r2SCAN+rVV10 run on RbZnAuSe2 (Cmme) finished: principal EFG component V_zz at the Au site = -44.5 ×10²¹ V/m², electric field gradient asymmetry η at the gold nucleus = 0.65, magnitude of C_Q(Au) = 589 MHz, highest pure quadrupole resonance frequency of gold = 315 MHz
r2SCAN meta-GGA run on AuK₄Rb₂O (P1, No. 1) finished: principal EFG component V_zz at the Au site = 2.38 ×10²¹ V/m², electric field gradient asymmetry η at the gold nucleus = 0.60, magnitude of C_Q(Au) = 31.5 MHz, highest pure quadrupole resonance frequency of gold = 16.7 MHz
r2SCAN meta-GGA run on Pt2ZrIn (P63/mmc) finished: principal EFG component V_zz at the Pt site = -13.8 ×10²¹ V/m², electric field gradient asymmetry η at the platinum nucleus = 0.00
r2SCAN meta-GGA run on Ca3Pt2Ag (Cmmm) finished: principal EFG component V_zz at the Pt site = 3.23 ×10²¹ V/m², electric field gradient asymmetry η at the platinum nucleus = 0.05, electric field gradient asymmetry η at the silver nucleus = 0.60
r2SCAN meta-GGA run on AuPtPd₃ (P2₁/c, No. 14) finished: principal EFG component V_zz at the Pt site = -1.11 ×10²¹ V/m², electric field gradient asymmetry η at the platinum nucleus = 0.59, principal EFG component V_zz at the Au site = -1.10 ×10²¹ V/m², electric field gradient asymmetry η at the gold nucleus = 0.60, magnitude of C_Q(Au) = 14.5 MHz, highest pure quadrupole resonance frequency of gold = 7.68 MHz
r2SCAN meta-GGA run on Pt₂PdSrGe₂ (P3̄m1, No. 164) finished: principal EFG component V_zz at the Pt site = 5.86 ×10²¹ V/m², electric field gradient asymmetry η at the platinum nucleus = 0.00
r2SCAN meta-GGA run on AuMg₂Ba₈ (C2/m, No. 12) finished: principal EFG component V_zz at the Mg site = 0.24 ×10²¹ V/m², electric field gradient asymmetry η at the magnesium nucleus = 0.79, magnitude of C_Q(Mg) = 1.13 MHz, highest pure quadrupole resonance frequency of magnesium = 0.310 MHz, principal EFG component V_zz at the Au site = -12.8 ×10²¹ V/m², electric field gradient asymmetry η at the gold nucleus = 0.42
r2SCAN meta-GGA run on AlIrZr₂ (P2₁/m, No. 11) finished: principal EFG component V_zz at the Ir site = 18.7 ×10²¹ V/m², electric field gradient asymmetry η at the iridium nucleus = 0.24, magnitude of C_Q(Ir) = 369 MHz, highest pure quadrupole resonance frequency of iridium = 186 MHz